First-principles data

- Si0.5Ge0.5(100)-(2×1), with one H on each dimer atom, etch step (*Ge)(*GeH)(*Si)SiH + H2O(g) → (*GeH)(*Si)SiH(OH) + *GeH (H2O breaking the Si-Ge back bond), at the Si that starts bonded to H at 1.49, Si at 2.36, Ge at 2.40 and Ge at 2.45 Å, whose 2.40 Å bond breaks, 1.22 nm² cell: r2SCAN+rVV10 (remark: one random arrangement of the alloy) Si-O distance at the transition state (a bond that the reaction forms) 1.83 Å, Ge-H distance at the transition state (a bond that the reaction forms) 1.98 Å, oxygen–hydrogen separation in the transition state for the bond that breaks 1.08 Å, silicon–germanium separation in the transition state for the bond that breaks 3.12 Å, lower-bound value of the transition structure's imaginary frequency 226 1/cm
- SiO₂ layer on Si₀.₇₅Ge₀.₂₅(001) strained to match silicon in-plane, Si dangling bond (backed by two Si and one Ge, a model of the Pb1 centre) near the interface, 1.0 Å into the Si0.75Ge0.25 from interface 1, total charge 0, reaction: Si• + H2O → Si-OH + H: HSE06 hybrid DFT (remark: one path at one site in one model; the released atom ends up bonded, not free; not checked against measurements) initial-state energy, EIS, with the lone neutral dangling bond and H₂O in the gas phase as the energy zero -0.12 eV, energy of the transition state with respect to the neutral dangling bond plus free H₂O 1.90 eV, energy of the final state with respect to the neutral dangling bond plus free H₂O -0.04 eV
- unsupported (111) nanosheet comprising 5 cationic layers of orthorhombic Pca21-ZrO₂, polar axis along c, N substituted for O on the positive face and F for O on the negative face, 1 of each per 46 Å² cell: r2SCAN+rVV10 (remark: the same calculation in HSE06 missed its lab check; the k-mesh can miss a band edge) IP (bulk VBM, P⁺ surface) 6.85 eV, ionisation potential from the bulk valence band maximum at the negatively polarised face 7.16 eV
- 4H-SiC [P6₃mc], P_Si-B_C associate, lowest-energy structure taken separately for each charge: DD-r2SCAN (remark: not checked against measurements) relaxation volume ΔV_rel of the +1 charge state, Fermi energy at the valence band edge 2.3 Å^3, relaxation volume for q = +1, EF at the CBM 2.7 Å^3, change in formation energy per unit tensile biaxial strain in the (001) plane for charge state +1 with the Fermi level at the valence band maximum -50 meV/%, strain derivative of the defect formation energy for uniaxial stress along [100] (tensile strain positive), charge state +1, EF at the VBM, minimum over defect orientations -48 meV/%, strain coefficient of the formation energy (tension positive) for uniaxial loading along [100] with free lateral relaxation, most positive over orientations, charge +1, Fermi level at EV 37 meV/%
- In-Ga-Zn oxide (amorphous, 1:1:2 metal atomic ratio), O atom (bonded to 1 In, 1 Ga and 2 Zn at 1.86 to 2.31 Å), pristine structure from quench run 5: r2SCAN meta-GGA (remark: such values missed their lab check; a learned potential made the glass) NQCC C_Q for ¹⁷O 3.25 MHz, quadrupolar asymmetry 0.45
- V_O in an Mo(110)/m-HfO₂(010)/Mo(110) stack with 5.6 extra O atoms per nm², interface 2, 1.7 Å from the electrode's outermost plane, site bonded to 2 Hf and 2 Mo, 9.4×10¹³ /cm²: LAK (remark: one site in one model; only its sign was checked against measurements) change in electron barrier height, ΔΦB,n (positive = higher EWF) -0.06 eV
- stepped Mo(110) with a single Mo adatom and a close-packed step having Sb at every second edge position: transition-state theory on RPBE with r2SCAN+rVV10's prefactor (remark: the same calculation in r2SCAN+rVV10 missed its lab check on barriers; the adatom is metastable, as it's lower once it enters or rearranges the surface; the added element's arrangement is assumed; the prefactor is assumed, and may be tenfold off) exchange-mediated step-descent rate per path, 25 °C 7e-10 s⁻¹, exchange-mediated step-descent rate per path, 100 °C 1.4e-05 s⁻¹, exchange-mediated step-descent rate per path, 250 °C 1.2 s⁻¹, exchange-mediated step-descent rate per path, 400 °C 630 s⁻¹
- subsurface H interstitial in Ru(0001), 1.7 H/nm², most stable site at a depth of 2.15–4.3 Å: BEEF-vdW on rescaled rev-vdW-DF2 geometries (remark: the same calculation in rev-vdW-DF2 missed its lab check on pure metals) ΔE_abs for ½ H₂(g) → H(abs) (exothermic negative) 0.53 eV, energy with respect to surface-adsorbed H 0.95 eV
- polar orthorhombic HfO₂ [Pca2₁], point defect Ti_Hf, lowest-energy structure taken separately for each charge: HSE06 hybrid DFT (remark: not checked against measurements) (-1/-2) double acceptor level above the valence band 5.20 eV, dε(-1/-2)/dP, referenced to the VBM 32 meV/GPa, pressure coefficient of the (-1/-2) transition level relative to the conduction band, as depth below the CBM -24 meV/GPa
- diamond-cubic Ge [Fd3̄m], point defect Ru_Ge, lowest-energy structure taken separately for each charge: HSE06 hybrid DFT change in defect formation energy at -1.5% volumetric strain under hydrostatic deformation, charge state 0 -32 meV, change in defect formation energy at +1.5% volumetric strain under hydrostatic deformation, charge state 0 32 meV, formation energy shift for q = 0 under -2% in-plane biaxial strain on (001), energetically preferred orientation -69 meV, formation energy shift for q = 0 under +2% in-plane biaxial strain on (001), energetically preferred orientation 45 meV, ΔE_form (-1% strain, uniaxial stress ∥ [110], q = 0, most stable orientation) -15 meV, ΔE_form (+1% strain, uniaxial stress ∥ [110], q = 0, most stable orientation) 12 meV
- wurtzite GaN, P_N-As_N associate, charge 0, atom: As with 4 Ga at 2.24 to 2.27 Å, part of the defect: HSE06 ΔSCF on r2SCAN geometries (remark: such values missed their lab check) As 3d BE shift referenced to the arsenic-on-gallium defect with charge +2 -5.17 eV
- In-Ga-Zn oxide (amorphous, 3:1:2 metal atomic ratio), In atom (neighbours O at 2.05, 2.15, 2.16 and 2.30 Å; H at 1.85 Å; nearest metal In at 3.22 Å; 1.85 Å from the defect) at an O vacancy holding two H (charge 0; as two H on metals; the missing O was bonded to 2 In, 1 Ga and 1 Zn; nearest metals In at 2.1 Å, In at 2.1 Å, Ga at 2.3 Å, Zn at 2.8 Å and Ga at 3.3 Å): r2SCAN meta-GGA (remark: such values missed their lab check, which had only other elements; a learned potential made the glass; includes a lasting rearrangement of the glass) ¹¹⁵In NQCC (C_Q) 164 MHz, quadrupolar asymmetry 0.36
- hydroxyl-terminated α-Al₂O₃(0001) at a bridging OH coverage of 15.3 nm⁻², C atom (bonded to 2 H, and to O of the surface) of intact adsorbed CH2, at a coverage of 0.73/nm²: r2SCAN+rVV10 (remark: at best metastable, as a reacted form is lower) d(C–H) 1.10 Å, carbon–oxygen bond distance to the surface 1.56 Å, vertical distance above the highest heavy atom of the adsorbate-free surface 1.5 Å
- single-layer PtSe₂ stacked on single-layer GaSe in the parallel AbbA CaB arrangement, sites labeled bottom to top, uppercase for anions and lowercase for cations, strained to the same lattice parameter: rev-vdW-DF2 (remark: not checked against measurements) VBM energy with the top-side vacuum level set to zero -5.617 eV, conduction band minimum relative to the top vacuum level -4.553 eV
- Mg₃Hg [R32], structure optimized with r2SCAN: LAK + Boltzmann transport with a constant mean free path (remark: the same calculation in r2SCAN missed its lab check; the mean Hall coefficient's sign depends on the scattering that is assumed) 295 K ordinary Hall coeff. (low field, B along a, − for electrons, + for holes) -0.644 ×10⁻¹⁰ m³/C, low-field ordinary Hall coefficient RH at 295 K for B ∥ c -1.16 ×10⁻¹⁰ m³/C, ordinary RH at 295 K (low-field limit, directional average, negative if electron-like) -0.816 ×10⁻¹⁰ m³/C
- gaseous ZrCl2(OH)2, name: dichlorodihydroxozirconium: CCSD(T)//ωB97X-D3(BJ) (remark: not checked against measurements) vertical ionization potential 11.38 eV, adiabatic ionisation energy 10.65 eV, adiabatic electron affinity EA_ad 0.47 eV, anion VDE 1.67 eV
- gas-phase reaction Ti(nPr)(OMe)3 → Ti(OMe)3 + nPr: a collision-limit estimate on ωB97M(2)//PBE0-D3(BJ) (remark: not checked against measurements) upper bound on log10(k∞/s⁻¹) at 200 °C -3.6, upper bound on log10(k∞/s⁻¹) at 300 °C 0.8, upper bound on log10(k∞/s⁻¹) at 400 °C 3.9
- Pd2Si [P-62m], antisite disorder, long-range order parameter 0.90, where 1 is ordered and 0 random: GGA-PBEsol (remark: part may come from the host's own distortion; a cell changed shape, which a film might not allow) atomic RMSD from ideal lattice sites 0.43 Å, largest principal strain against the perfect crystal at equal volume (in any cell, uncertain by up to 2 points) 4.2 %
- C on O's site in a stack of orthorhombic Hf0.5Zr0.5O2 between TiN(111) electrodes, 1.4 Å from the electrode's outer plane at interface 1, at a site bonded to 3 Ti + 1 Zr, 6.3×10¹³ per cm²: HSE06 hybrid DFT (remark: one site in one model; the defect moves or rebonds away from this site; run without spin; not checked against measurements) energy to form the defect with electrons exchanged at the electrode Fermi level and atoms with graphite and free O₂ molecules 3.50 eV
- clean Co(0001), Cl atom (bonded to Mo, and to 2 Co of the surface; one of 2 alike) of intact adsorbed MoCl5, at a coverage of 1.19/nm²: PBEsol ΔSCF on r2SCAN+rVV10 geometries (remark: not checked against measurements; at best metastable, as a reacted form is lower) Cl 2p3/2 binding energy plus the adsorbate-free surface's work function minus the 2p3/2 binding energy of Cl bonded to H in gaseous HCl -3.41 eV
- In-Ga-Zn oxide (amorphous, 5:1:3 metal atomic ratio), O atom (bonded to 3 In and 1 Zn; 2.91 Å from the defect) at interstitial H (charge +1; as a hydroxyl; nearest metals In at 2.5 Å, In at 2.5 Å, In at 3.0 Å, In at 3.0 Å and In at 3.0 Å): r2SCAN meta-GGA (remark: such values missed their lab check; a learned potential made the glass) NQCC C_Q for ¹⁷O 2.72 MHz, quadrupolar asymmetry 0.70
- In-Ga-Zn oxide (amorphous, 4:1:1 metal atomic ratio), In atom (bonded to 6 O; 2.60 Å from the defect) at an O vacancy holding one H (charge +1; as H on metal; the missing O was bonded to 4 In; nearest metals In at 2.0 Å, In at 2.3 Å, In at 2.6 Å, In at 2.6 Å and In at 3.5 Å): r2SCAN meta-GGA (remark: such values missed their lab check, which had only other elements; a learned potential made the glass) ¹¹⁵In NQCC (C_Q) 281 MHz, quadrupolar asymmetry 0.43
- cyclic CH₂CH₂CH₂CH₂CH₂ adsorbed on the Rh(211) surface: detailed balance with unit sticking on optB88-vdW//rev-vdW-DF2 (remark: the same calculation in rev-vdW-DF2 missed its lab check on binding energies) log10 of the rate constant for desorption in s⁻¹ at 200 °C 8.0, log10 of the rate constant for desorption in s⁻¹ at 300 °C 9.4, log10 of the rate constant for desorption in s⁻¹ at 400 °C 10.4
- gas-phase DI channel e⁻ + CClBr₂I → 2e⁻ + CClBr₂⁺ + I: PBE0-D3(BJ)//ωB97X-D3(BJ) 0 K thermochemical threshold energy 9.45 eV